Calculated properties

Crystal  Space group  Case  Theory  Remark  Result
cubic MgCo  Fd-3m  v(Co)^0 center (site 1 of 2), 24-atom cell  r2SCAN+rVV10  -  density of states N(E) averaged over approximately EF ± 0.4 eV 0.620 states/eV per atom; near-EF spin polarization -45.23 %; net spin magnetization integrated over the cell 18.08 Bohr magnetons; maximum site-projected spin moment 1.892 Bohr magnetons
monoclinic CuCoS2  P2_1/m  -  DFT-r2SCAN  doubtful  β angle of the conventional unit cell 106.5 deg
(001)-oriented tetragonal Sr4Ag surface  I4/m  6.0 Å film  DFT-r2SCAN  -  E_vac − EF 2.77 eV
InGeS3  C2/m  sheet, 1 layer  r2SCAN+D3(BJ)  -  average nearest-neighbor distance 2.310 Å; thickness excluding van der Waals radii 8.622 Å; a-axis length 3.616 Å; b-axis length 12.24 Å
(001)-oriented tetragonal AuInTe2 surface  I-42m  13.8 Å film  HSEsol  -  calculated direct gap Eg,dir 2.107 eV
tetragonal Pt3Cu2Al3  P4mm  v(Al)^0 center (next to 4 Al, 4 Cu and 4 Pt), 32-atom cell  DFT-r2SCAN  -  average outward breathing displacement of the defect's nearest neighbours -0.042 Å; maximum displacement of a host atom from its unrelaxed position 0.170 Å
(010)-oriented triclinic BaVSn2F8 surface  P-1  11.0 Å film  HISS  -  EA 2.01 eV
(11-20)-oriented rhombohedral BaPd2Au surface  R-3m  11.6 Å film  DFT-r2SCAN  -  E_vac − EF 3.55 eV